Formula	Symmetry	Case	Functional	Remark	Surface energy γ [J/m²]	experiment
Mg6Si2N (111) surface	Fm-3m	9.8-Å-thick slab	BEEF-vdW	-	0.82	-
CaZrIr2Al	I-4m2	(100) surface, 4.2 Å film	LDA	doubtful: it includes the strain energy of another functional's geometry	1.73	-
Nb5Cr	Cmmm	(010) surface, 20.0 Å film	HSE06	doubtful: it includes the strain energy of another functional's geometry	2.20	-
Zn3Ca2Sr2 (10-11) surface	R-3m	8.9-Å-thick slab	PET-OMat-S (machine-learned potential)	-	0.47	-
TlCs2Sb (010) surface	P21/m	7.1-Å-thick slab	LDA	doubtful: it includes the strain energy of another functional's geometry	0.29	-
SmRh2Ge2	I4/mmm	(100) surface, 8.2 Å film	PBEsol	-	1.64	-
PbCs2F6 (11-20) surface	P-3m1	12.8-Å-thick slab	r²SCAN	-	0.29	-
K2FrAs (110) surface	Fm-3m	11.7-Å-thick slab	HISS	doubtful: it includes the strain energy of another functional's geometry	0.24	-
Ga2Au2HfLa (11-20) surface	P-6m2	8.9-Å-thick slab	SG4	doubtful: it includes the strain energy of another functional's geometry	1.62	-
NiEu2BaO5 (100) surface	Immm	5.7-Å-thick slab	MACE-MPA-0 (machine-learned potential)	-	1.22	-
MnCsBr3 (10-10) surface	P63/mmc	13.1-Å-thick slab	HSE06	not the ground state	0.08	-
NbHfCN (11-20) surface	P3m1	4.7-Å-thick slab	r²SCAN	-	3.04	-
PdNi4	I4/m	(110) surface, 8.0 Å film	HSE06	doubtful: it includes the strain energy of another functional's geometry	1.57	-
Al2Pd8Sb (100) surface	C2/m	13.2-Å-thick slab	PET-MAD-S 1.6 (machine-learned potential)	-	1.71	-
Zr8La (001) surface	I4/mmm	6.8-Å-thick slab	PBEsol	-	1.44	-
AuCsSe3 (010) surface	C2/c	13.1-Å-thick slab	HISS	doubtful: it includes the strain energy of another functional's geometry	0.12	-
Ni2YLaGe4 (110) surface	Amm2	7.4-Å-thick slab	MS-B86bl	doubtful: it includes the strain energy of another functional's geometry	1.25	-
KTlI2	R-3m	(11-20) surface, 4.9 Å film	PBEsol	-	0.13	-
clinopyroxene ScNaGe2O6 (001) surface	-	8.0-Å-thick slab	r²SCAN	-	1.29	-
Co3RuLa2 (10-10) surface	P63/mmc	8.9-Å-thick slab	PBEsol	-	1.26	-
SC16 GaAs	Pa-3	(001) surface, 6.9 Å film	r²SCAN	-	0.29	GaAs (zinc-blende, F-43m): surface energy = 0.86 J/m² ((110) face)
ordered SrS0.8Se0.2 (100) surface	C2/m	6.1-Å-thick slab	r²SCAN	-	1.25	-
Cu8P (100) surface	I4/mmm	15.1-Å-thick slab	PBEsol	-	1.72	-
HgPd (001) surface	P213	5.2-Å-thick slab	PBEsol	-	0.88	-